Calculated properties

Compound & Space group & System & Method & Full width at half height of the defect luminescence band at 300 K [eV] \\
\hline
ZnIn$_{2}$SnP$_{4}$ & I-42m & Fe substituting for Sn (Fe$_\text{Sn}$) & the study of a defect (r2SCAN, along one configuration coordinate) & 0.18 \\